{"formula": "GaInV4C2", "sg": "P-6m2", "xc": "DFT-r2SCAN", "energy of formation [eV/atom]": -0.51}
{"formula": "CdAgF6", "sg": "P-1", "xc": "r2SCAN+rVV10", "energy of formation [eV/atom]": -1.54}
{"formula": "wurtzite-stannite HgCu2SiS4", "xc": "DFT-r2SCAN", "energy of formation [eV/atom]": -0.50}
{"formula": "MgMo2O2(PO4)2", "sg": "P1", "xc": "r2SCAN+U", "energy of formation [eV/atom]": -2.42}
{"formula": "Ba4MgC4N8F2", "sg": "P2_1/c", "xc": "DFT-HSE06", "energy of formation [eV/atom]": -1.29}
{"formula": "orthorhombic ScLaO3", "sg": "Pnma", "xc": "r2SCAN+rVV10", "energy of formation [eV/atom]": -3.91}
{"formula": "W2Ta3", "sg": "I4/mmm", "xc": "DFT-PBEsol", "energy of formation [eV/atom]": -0.09}
{"formula": "double perovskite TaScSr2O6", "sg": "P2_1/c", "xc": "DFT-r2SCAN", "energy of formation [eV/atom]": -3.50}
{"formula": "NbLiO3", "sg": "R3", "case": "spin-unpolarized", "xc": "DFT-r2SCAN", "energy of formation [eV/atom]": -2.75, "measured": "NbLiO3 (R3c): formation enthalpy -1338 kJ/mol"}
{"formula": "CuMg3Sc4", "sg": "P4/mmm", "xc": "DFT-r2SCAN", "energy of formation [eV/atom]": -0.08}
{"formula": "Lu3SbO7", "sg": "Cmcm", "xc": "DFT-r2SCAN", "energy of formation [eV/atom]": -3.19}
{"formula": "Li5Pd3", "sg": "Cmmm", "xc": "DFT-r2SCAN", "energy of formation [eV/atom]": -0.34}
{"formula": "Tl2CuAs", "sg": "R3m", "xc": "DFT-r2SCAN", "energy of formation [eV/atom]": -0.05}
{"formula": "Na3GaSe3", "sg": "P21/c", "xc": "r2SCAN+rVV10", "energy of formation [eV/atom]": -1.14}
{"formula": "Ni5HfO10B2", "sg": "Pbam", "xc": "r2SCAN+U", "energy of formation [eV/atom]": -2.01}
{"formula": "Mg2TiO4", "sg": "I4/mmm", "xc": "DFT-r2SCAN", "energy of formation [eV/atom]": -2.75, "measured": "Mg2TiO4 (Fd-3m): formation enthalpy -2164 kJ/mol, or -3.2041 eV/atom (298 K)"}
{"formula": "Ir2MoTi3", "sg": "Cmmm", "xc": "DFT-r2SCAN", "energy of formation [eV/atom]": -0.81}
{"formula": "SnCu2K2Te4", "sg": "Fmm2", "xc": "r2SCAN+rVV10", "energy of formation [eV/atom]": -0.56}
{"formula": "CoHfP", "sg": "Pnma", "xc": "DFT-PBEsol", "energy of formation [eV/atom]": -1.23}
{"formula": "Zr7MoN8", "sg": "Fm-3m", "xc": "r2SCAN+rVV10", "energy of formation [eV/atom]": -1.81}
{"formula": "NiZrGe2", "sg": "P4/nmm", "xc": "DFT-r2SCAN", "energy of formation [eV/atom]": -0.60}
{"formula": "Cu2RbSb2", "sg": "I4/mmm", "xc": "DFT-r2SCAN", "energy of formation [eV/atom]": -0.16}
{"formula": "MgGeAs2", "sg": "I-42d", "xc": "DFT-r2SCAN", "energy of formation [eV/atom]": -0.36}
{"formula": "NbFeBa2O6", "sg": "Fm-3m", "xc": "r2SCANh", "energy of formation [eV/atom]": -2.90}
{"formula": "MnCu3Te4", "sg": "P-43m", "xc": "DFT-r2SCAN", "energy of formation [eV/atom]": -0.19}
{"formula": "FeMn2", "sg": "I4/mmm", "xc": "DFT-r2SCAN", "energy of formation [eV/atom]": 0.05}
{"formula": "In3CdZr2", "sg": "Cmmm", "xc": "DFT-r2SCAN", "energy of formation [eV/atom]": -0.39}
{"formula": "Ag2CdSiS4", "sg": "I-42m", "xc": "HSE06+D3", "energy of formation [eV/atom]": -0.54}
{"formula": "Ca3C3Cl2", "sg": "Cmcm", "xc": "DFT-r2SCAN", "energy of formation [eV/atom]": -1.25}
{"formula": "Mo2Te3Se", "sg": "P-6m2", "xc": "r2SCAN+rVV10", "energy of formation [eV/atom]": -0.40}
{"formula": "MnB4", "sg": "Pnnm", "xc": "DFT-r2SCAN", "energy of formation [eV/atom]": -0.23}
{"formula": "ZrMnGe2", "sg": "Pbam", "case": "no spin", "xc": "DFT-r2SCAN", "energy of formation [eV/atom]": -0.39}